Task: estimate the HSE result for tetragonal Li₂CaOTe (space group P4/mmm).
Answer: calculated band gap 2.91 eV

Task: estimate the r²SCANh+SOC result for monoclinic Ra₂YBiO₆ (space group C2/m).
Answer: calculated smallest direct gap 3.504 eV

Q: What does GGA-PBEsol give for monoclinic Mg₄S₂SeTe (space group Cm) (remark: doubtful)?
A: The hole mass (harmonic mean over directions) is 0.638 m_e.

Task: estimate the HSE result for Pb2CdSnTe4 (space group R3m).
Answer: calculated band gap 0.43 eV

Task: estimate the PBEsol+DMFT result for orthorhombic Hf₂VIrO₈ (space group Cmm2).
Answer: largest lasting moment of a d shell in the paramagnet 0.166 μB and largest instantaneous moment of a d shell 1.536 μB

Task: estimate the RPA@r²SCAN result for cubic WMn₂ (space group Fd3̄m).
Answer: formation energy -0.05 eV per atom

Q: What does MN15-L give for tetragonal BeLiVO₄ (space group I4̄) (+2.25% biaxial strain in the (100) plane)?
A: The calculated band gap is 4.50 eV.

Q: What does vdW-DF3-opt2 give for InBiTa2O8 (space group P-1) (-1.6% biaxial strain in the (001) plane)?
A: The calculated smallest direct gap is 3.234 eV.

Task: estimate the HSE result for monoclinic YNbS₄ (space group P2/c) (on the lattice of LaNbS4).
Answer: calculated smallest direct gap 1.797 eV

Task: estimate the GGA-PBEsol result for monoclinic Ag₄C₂S₃O₃ (space group Pm).
Answer: mean electron effective mass 0.87 electron masses

Task: estimate the HSE12s result for ScZn2 (space group P6/mmm).
Answer: calculated band gap 0.00 eV

Q: What does GGA-PBEsol give for cubic diamond (carbon) (+3% shear strain between [110] and [001])?
A: The calculated band gap is 3.91 eV.
In the lab, unstrained C (diamond II, Fd-3m) shows a band gap of 5.47 eV.

Task: estimate the GGA-PBEsol result for cubic V₆AgNi (space group Pm3̄).
Answer: formation energy 0.06 eV per atom

Q: What does HSE06+D3 give for monoclinic GaBr₂I (space group C2/m) (at 4 GPa)?
A: The volume is 30.3 Å³ per atom.

Task: estimate the optPBE-vdW result for hexagonal NaBaAs (space group P6₃/mmc).
Answer: volume 31.4 Å³ per atom

Task: estimate the HISS result for Pb3SnS3Se (space group R3m) (remark: doubtful: the cell may not be fully relaxed).
Answer: calculated band gap 0.68 eV